Simulation summary

clean TiN(100), MoCl5 adsorbed on a full inhibitor layer of benzaldehyde (bound by benzaldehyde → benzaldehyde*; 2.2 per nm²), 1.78 nm² of surface per supercell / r²SCAN+rVV10 / shortest distance from the molecule's Cl to the surface's Ti 2.46 Å / height of the precursor's Mo above the undisturbed layer's top heavy atom 0.2 Å / net Bader charge of the adsorbed molecule -1.50 e